DFT results

Task: estimate the PBEsol result for alpha-B (R-3m) (-0.8% biaxial strain in the (10-10) plane).
Answer: reciprocal of the direction-averaged inverse hole effective mass 0.277 m₀, strain energy E_s 1.702 meV per atom and avg. in-plane stress (+ = tension) -4.654 GPa
Measurements on unstrained B (β-rhombohedral, R-3m) find a hole mass of 1.8 m_e.